We ran r²SCAN+D3(BJ) on lithium aluminum oxide [I$\bar{4}$2d] (with the lattice vectors of LiGaO$_{2}$) and found that its softest optical mode frequency at q = 0 (negative if unstable) is 290.3 1/cm, its mean high-frequency relative permittivity is 2.671, its zero-frequency electronic refractive index (directional average) is 1.634 and its birefringence (n$_{e}$ − n$_{o}$) is 0.019. In experiments on unstrained LiAlO2 (phase not stated), the refractive index is 1.606 (at 589 nm, along c).
We ran BLYP on Na3AuS2 [R-3c] (remark: doubtful: it includes the strain energy of another functional's geometry) and found that its formation enthalpy is -1.04 eV per atom.
We ran DFT-r2SCAN on FeNi5 [P2/m] and found that its net spin moment is 1.10 μB/atom.
We ran DFT-r2SCAN on Ru$_{3}$LuB [Pm$\bar{3}$m] and found that its theoretical density is 11.38 g cm⁻³, its mean NN distance is 2.246 Å, its a is 4.148 Å and its mean bond length between the Lu site and its 12 nearest neighbours is 2.933 Å.
We ran DFT-r2SCAN on IrRu$_{5}$V$_{2}$ [Amm2] and found that its density of states N(E) averaged over approximately E$_{F}$ ± 0.2 eV is 1.301 states/eV per atom.
When MoW$_{4}$Nb [C2/m] (+1.5% uniaxial deformation along [010]) is calculated with MACE-MPA-0 (machine-learned potential), the strain energy is 3.506 meV/atom and the longitudinal stress in uniaxial tension (+) or compression (−) is 4.574 GPa.
We ran DFT-PBEsol on V$_{3}$Ta$_{2}$HfC$_{6}$ [P4mm] and found that its softest optical mode frequency at q = 0 (negative if unstable) is 83.92 1/cm.
When InGaAl2N3P [Pm] is calculated with PET-MAD-S 1.6 (machine-learned potential), the formation enthalpy is -0.59 eV per atom.